Calculated properties

Within HSE, FeCo2AlC (iron cobalt aluminum carbide) (P4/mmm) (+1% biaxial strain in the (100) plane) is found to have a computed band gap of 0.0 eV.

In2SiGeO6 (P31m) was studied in GGA-PBEsol, where its formation energy equals -1.8 eV/atom.

KLiAgVTe4 (I-4) (on the lattice of KNaLiVTe4) was studied in PET-MAD-S 1.6+D3(BJ) (machine-learned potential) (remark: without LO-TO splitting), where its highest zone-center phonon frequency equals 301 cm-1.

BaSrHgAs2 (barium strontium mercury arsenide) (Cmc2_1) (on the lattice of BaSrHgP2) was studied in MS-B86bl, where its computed smallest direct gap equals 0.370 eV.

Ga5AlP4Sb2 (Pmm2) (-1.5% biaxial strain in the (001) plane) was studied in HSE, where its lattice constant a equals 3.958 Å, its lattice constant b equals 11.89 Å, its lattice constant c equals 5.762 Å, its density equals 4.550 g/cm³, its mean distance to the nearest neighbour equals 2.409 Å and its shortest distance from Ga to its first shell of neighbours equals 2.357 Å.

Within r²SCAN, InGaAsP (I2_12_12_1) is found to have a computed band gap of 1.0 eV.

Within r²SCAN, MnAlIn (Imma) (remark: not the ground state) is found to have a net magnetic moment of 1.0 μB/atom.

Within PBEsol+D3, AgGaSeTe (Cc) (remark: doubtful: this method may have relaxed the cell to another structure than the given one) is found to have a computed smallest direct gap of 0.381 eV.

InGaAl2N4 (indium gallium aluminum nitride) (I-42m) (+1.2% biaxial strain in the (001) plane) was studied in HSE, where its computed band gap equals 3.1 eV.

Within HSE, intermetallic Co3Ni (Pm-3m) (at 3 GPa) is found to have a net magnetic moment of 1.5 μB/atom.

Within r²SCAN, NbTiC2 (niobium titanium carbide) (P4/mmm) (on the lattice of ZrTiC2) is found to have a resistivity times mean free path, ρλ (in the basal plane) of 10.37 10⁻¹⁶ Ω m² and a resistivity times mean free path, ρλ (along c) of 9.989 10⁻¹⁶ Ω m².

CdLu3N (cadmium lutetium nitride) (Pm-3m) was studied in r²SCAN, where its formation energy equals -1.0 eV/atom.

Within GGA-PBEsol, WNbC2 (tungsten niobium carbide) (Amm2) is found to have a density of states within about 0.2 eV of the Fermi level of 0.607 states/eV per atom.

Ag2AuZn3 (R-3m) was studied in r²SCAN (remark: doubtful), where its Drude plasma energy (along c) equals 7.368 eV.

Within GGA-PBEsol, intermetallic Ru3CuAl2 (P3m1) is found to have a resistivity times mean free path, ρλ (in the basal plane) of 8.210 10⁻¹⁶ Ω m², a resistivity times mean free path, ρλ (along c) of 15.02 10⁻¹⁶ Ω m², a Poisson's ratio (Hill average) of 0.348, a longitudinal speed of sound in a polycrystal of 5.745 km/s, a transverse speed of sound in a polycrystal of 2.776 km/s and an elastic Debye temperature of 389.1 K.

Within r²SCAN, ordered HgS0.8Se0.2 (Imm2) is found to have a computed band gap of 0.0 eV.